SrYCuSe₃ [No. 63], Pb-on-Cu substitution, site fraction 1/6 by r²SCAN+rVV10 => substitution energy E_sub 3.13 eV
ScNiSn [No. 216], Au-on-Ni substitution, site fraction 1/8 by DFT (PBEsol) => density of electronic states g(E) within roughly 0.4 eV on either side of the Fermi level 0.861 states/eV per atom
Cd5ZnS4Se2 [Cm], neutral Cd vacancy (site 2 of 5), 24-atom cell, from the pure elements by vdW-DF2 (remark: doubtful: it includes the strain energy of another functional's geometry) => defect formation energy 2.68 eV
YIr4Ga6 [I-42m], (001) surface, 9.2 Å film by PET-OMAD-S (machine-learned potential) => specific surface energy 1.86 J m-2
Ca₂MgCu₄Si₃ [No. 21], La-on-Ca substitution, site fraction 1/6 by DFT (r2SCAN) => density of electronic states g(E) within roughly 0.4 eV on either side of the Fermi level 0.397 states/eV per atom
Ta₃Co₈Sn [No. 160] by DFT (PBEsol) => crystallographic density Dx 12.70 g/cm3, average nearest-neighbour interatomic distance 2.469 Å, a-axis length 4.712 Å, unit cell dimension c 23.11 Å, average distance d_avg from Co to the 6 nearest atoms 2.357 Å
Ga₃AlAs₂Sb₂ [No. 8], (010) slab, 4.2 Å thin film by DFT (r2SCAN) => E_vac − E_CBM 3.66 eV
Y₂CoS₂Te₂O₁₄ [No. 2], Hf-on-Y substitution, site fraction 1/4 by DFT (PBEsol) => cell spin magnetic moment 5 μB, highest spin magnetic moment among all atomic sites 2.364 μB
Pb₆Se₅Te [No. 12] by DFT (r2SCAN) => atomic volume 30.4 Å³/atom
FePS [No. 14], Os-on-Fe substitution, site fraction 1/12 by DFT-LDA => computed widest band gap in the vicinity of the Fermi level 0.484 eV, computed E_LUMO − E_HOMO 0.484 eV [experiment: undoped FePS (arsenopyrite type, P21/c): band gap 0.25 eV (ceramic, thermal gap, from data above 500 K, resistivity versus temperature)]
YZn₁₂ [No. 8] by DFT (r2SCAN) => a-axis length 10.15 Å, lattice parameter b 8.764 Å, unit cell dimension c 10.12 Å
Pb5Se4Te [I4/mmm], (100) surface, 8.7 Å film by BEEF-vdW (remark: doubtful: it includes the strain energy of another functional's geometry) => specific surface energy 0.29 J m-2